| crystal | space group | case | theory | theoretical band gap Eg [eV] |
|---|---|---|---|---|
| rhombohedral Sr2KO6I | No. 148 | -1.5% biaxial strain in the (11-20) plane | DFT-HSE06 | 4.76 |